DFT results

| Compound | Symmetry | Functional | Remark | Mixing enthalpy with respect to C2/c BaSr₂NiO₄ and C2/c BaSr₂NiS₄ [meV per atom] |
|---|---|---|---|---|
| BaSr2NiS2O2 | P1 | GAM | doubtful: it includes the strain energy of another functional's geometry | 41.70 |